First-principles data

When a N–H defect pair (N_B–H_i) in hexagonal boron nitride (at the measured lattice, charge 0, spin 1/2, about Cs symmetry, nucleus: B with 3 N at 1.42 to 1.46 Å, 2.92 Å from the atom with the most spin, mean of 2 alike) is calculated with DD-PBE0 on HSE06 geometries, the a_iso(¹¹B) is -0.23 MHz, the ¹¹B anisotropic hyperfine constant b (A∥ = a + 2b) is 0.77 MHz, the ¹¹B quadrupolar coupling constant CQ is 3.77 MHz and the Voronoi atomic spin population ρ is 0.005 electrons.